formula  space group  theory  remark  result
BaAg2SiSe2S2  C2  HSE06  -  calculated Eg^dir 1.84 eV; calculated SOC-corrected band gap 1.56 eV
CsAs4O6Br  No. 191  HSE06  -  calculated Eg^dir 4.60 eV; calculated SOC-corrected band gap 4.27 eV
K2U7O22  Pbam  HSE06  -  calculated Eg^dir 3.47 eV; calculated SOC-corrected band gap 2.98 eV; calculated lowest direct bandgap including spin-orbit interaction 3.00 eV
TlCa2MnCl8  No. 10  HSE06  -  calculated Eg^dir 1.00 eV; calculated SOC-corrected band gap 0.72 eV
Sc2SnSe4  No. 227  HSE06  -  calculated Eg^dir 1.33 eV; calculated SOC-corrected band gap 1.10 eV; calculated lowest direct bandgap including spin-orbit interaction 1.23 eV
K3Na2PuO6  No. 12  r2SCAN  -  calculated Eg^dir 2.40 eV; calculated SOC-corrected band gap 1.71 eV
Ba4ErRu3O12  No. 8  HSE06  4f levels left out  calculated Eg^dir 1.61 eV
Li2(N2H4)(BH4)2  P212121  HSE06  -  calculated Eg^dir 7.76 eV; calculated SOC-corrected band gap 7.74 eV